First-principles data

According to rev-vdW-DF2, the reaction Ir(cod)* + O* → Ir(cyclo[CCH2CH2CHCHCH2CH2CH])* + OH* on Ir(211) (cod: 1,5-cyclooctadiene) has a transition-state C–H bond length for the bond being broken of 1.30 Å, a transition-state H–O distance for the bond being formed of 1.37 Å, an absolute value of the transition-state imaginary frequency, frozen slab of 1279 1/cm, a net adsorbate charge at the transition state from Bader analysis of -0.34 e and a ZPE correction to Ea,fwd of -0.15 eV. According to rev-vdW-DF2, cyclo[CH(CH2CH3)CH2CH2CH2CH2CH2]_ads → cyclo[C(CH2CH3)CH2CH2CH2CH2CH2]_ads + H_ads at the ruthenium (10-15) surface has a transition-state C–H bond length for the bond being broken of 1.48 Å, an absolute value of the transition-state imaginary frequency, frozen slab of 839 1/cm, a net adsorbate charge at the transition state from Bader analysis of -0.03 e and a ZPE correction to Ea,fwd of -0.19 eV. According to rev-vdW-DF2, the reaction Mo((CH3)3CN)* + O* → Mo(CH3C(CH2)(CH3)N)* + OH* on Mo(321) has a transition-state C–H bond length for the bond being broken of 1.48 Å, a transition-state H–O distance for the bond being formed of 1.26 Å, an absolute value of the transition-state imaginary frequency, frozen slab of 1445 1/cm, a net adsorbate charge at the transition state from Bader analysis of -1.72 e and a ZPE correction to Ea,fwd of -0.17 eV. According to rev-vdW-DF2, CH3CH(CH3)NC(CH2)NCH(CH3)CH3* dissociation to CH3CH(CH3)NC(CH2)NC(CH3)CH3* + H* on the NiSi(111) surface exposing both Ni and Si (remark: the barrier may be too low, as DFT didn't follow the whole path) has a transition-state C–H bond length for the bond being broken of 1.86 Å, an absolute value of the transition-state imaginary frequency, frozen slab of 217 1/cm, a net adsorbate charge at the transition state from Bader analysis of -1.93 e and a ZPE correction to Ea,fwd of -0.19 eV.